Calculated properties

Task: estimate the r2SCAN result for a neutral Sn vacancy (site 1 of 3) in Sn3GeO8 [Pmmm] (24-atom cell).
Answer: total spin magnetic moment of the cell 4 μ_B and largest atomic spin magnetic moment 0.469 μ_B

Task: estimate the MACE-MPA-0 (machine-learned potential) result for Bi2HgSrBa [Ima2].
Answer: ΔH_f -0.68 eV per atom

Task: estimate the PBE result for the (11-20) surface of ScGaO3 [R-3] (10.4 Å film).
Answer: ionization potential 6.56 eV

Q: What does rVV10 give for Fe substituting for Co in H2CoO2 [C2/m] (1 in 10)?
A: The total spin magnetic moment of the cell is 1 μ_B and the largest atomic spin magnetic moment is 3.472 μ_B.

Q: What does SevenNet-0 (machine-learned potential) give for EuF2(111) [Fm-3m] (10.0 Å thin film)?
A: The surface formation energy is 0.30 J m⁻².

Q: What does PBE0 give for V2Bi2O7Cl [P1] (middle pair)?
A: The computed highest occupied to lowest unoccupied eigenvalue gap is 3.763 eV, the total spin magnetic moment of the cell is 2 μ_B and the largest atomic spin magnetic moment is 0.719 μ_B.

Task: estimate the PBE result for AgAs2(001) [Pnnm] (9.1 Å thin film).
Answer: electronic density of states near the Fermi level (within about 0.2 eV) 0.406 states/eV per atom

Task: estimate the PBE0@PBE result for a neutral Te vacancy (next to 1 Hg and 3 Zn) in HgZnSeTe [P2] (24-atom cell).
Answer: computed largest energy gap near the Fermi level 1.189 eV and computed highest occupied to lowest unoccupied eigenvalue gap 1.189 eV

Task: estimate the HSE06 result for NbNiO4(001) [P2/c] (9.9 Å thin film) (remark: doubtful: this k-mesh is coarse for a metal).
Answer: ionization potential 8.57 eV

In experiments on SnO2 (P42/mnm), the band gap is 3.6 eV (n-type).
Q: What does HSE06@PBE give for a nanosheet of SnO2 [P63mc] (thickness of 2 layers)?
A: The computed minimum vertical band gap is 4.265 eV.

Q: What does LDA give for GeSb2STe3 [R3m]?
A: The compression modulus is 47 GPa.

Task: estimate the PBEsol result for Nb2CaSr5O8 [I4/mmm].
Answer: ΔH_f -2.27 eV per atom

Task: estimate the PBEsol result for the (010) surface of Li2MnO2F [Cc] (4.4 Å film).
Answer: computed VBM–CBM gap 0.43 eV

Q: What does PBEsol give for ScLi3 [Pm-3m]?
A: The ΔH_f is 0.27 eV per atom.

Q: What does PW91 give for a Sb dopant on a Hf site in a sheet of HfSe2 (on 1 of 12 sublattice sites)?
A: The computed largest energy gap near the Fermi level is 0.629 eV and the computed highest occupied to lowest unoccupied eigenvalue gap is 0.000 eV.

Q: What does LDA give for a neutral vacancy on the Pb sublattice in CdPbSeTe [R3m] (28-site supercell, all Δμ = 0 relative to the elemental phases) (remark: doubtful: it includes the strain energy of another functional's geometry)?
A: The E_form is 1.87 eV.

Task: estimate the PBE result for Pt3PdSc4Sb4 [P-43m] (remark: doubtful: it includes the strain energy of another functional's geometry).
Answer: mixing enthalpy with respect to F-43m ScPdSb and F-43m ScPtSb 0.862 meV/atom

Q: What does PBE give for Al7P3Sb2As2 [P1]?
A: The density is 3.344 g/cm³, the nearest-neighbor distance averaged over all atoms is 2.448 Å, the cell length a is 5.774 Å, the unit cell dimension b is 7.055 Å, the lattice parameter c is 9.117 Å and the average distance from As to its 4 nearest neighbors is 2.492 Å.

Task: estimate the PBE result for RuTiSi(001) [Pnma] (10.9 Å thin film).
Answer: surface formation energy 2.41 J m⁻²

Q: What does r2SCAN give for Na substituting for Sr in fluorite-type SrCl2 [Fm-3m] (1 in 16)?
A: The cell length a is 6.986 Å, the average bond length at the dopant site (8 nearest neighbors) is 3.043 Å and the change in cell volume per atom is -0.356 %.

Task: estimate the r2SCAN result for a neutral vacancy on the Cu sublattice in In4CuAg [I422] (24-site supercell, all Δμ = 0 relative to the elemental phases).
Answer: E_form 0.24 eV

Q: What does PBE+D3(BJ) give for a nanosheet of ordered W0.5Mo0.5Te2 [Pmn21] (thickness of 3 layers)?
A: The cleaving energy is 0.60 J m⁻².

As measured, SnO (P4/nmm) has an electron affinity of 3.8 eV (printed film about 4 nm thick, UPS).
Q: What does LDA give for a nanosheet of SnO [Pmn21] (1 ML)?
A: The electron affinity is 3.18 eV.

Task: estimate the PBE result for a neutral vacancy on the Se sublattice in Cd3SeTe2 [P3m1] (24-site supercell, all Δμ = 0 relative to the elemental phases).
Answer: E_form 2.51 eV

Q: What does PET-OMAD-S+D3(BJ) (machine-learned potential) give for Mo2WS3Se3 [Cm]?
A: The average volume per atom is 17.6 Å3/atom.

Q: What does PBE give for a nanosheet of VS2 [P-3m1] (thickness of 4 layers)?
A: The work function φ is 5.51 eV.

In the lab, Ge (cubic, Fd-3m) shows a work function of 4.8 eV (300 K).
Task: estimate the WC result for Ge(0001) [P63/mmc] (12.4 Å thin film).
Answer: work function φ 4.02 eV

Task: estimate the HSE06 result for Sc5InN6 [P2/m].
Answer: computed largest energy gap near the Fermi level 1.583 eV and computed highest occupied to lowest unoccupied eigenvalue gap 1.583 eV

Q: What does PBE give for CrTi2Si6(001) [C222] (6.4 Å thin film) (remark: doubtful)?
A: The electronic density of states near the Fermi level (within about 0.2 eV) is 0.922 states/eV per atom.

Q: What does r2SCAN give for a neutral vacancy on the O sublattice (1-fold site) in alpha-VSO5 [P4/n] (28-site supercell, all Δμ = 0 relative to the elemental phases)?
A: The E_form is 2.93 eV.

Task: estimate the PBE result for the (111) surface of L12 LaPd3 [Pm-3m] (12.2 Å film).
Answer: electronic density of states near the Fermi level (within about 0.2 eV) 0.333 states/eV per atom

Q: What does optB88-vdW give for a neutral Si vacancy (site 6 of 7) in GeSi7C4 [P3m1] (36-atom cell, from the pure elements) (remark: doubtful: it includes the strain energy of another functional's geometry)?
A: The E_form is -2.56 eV.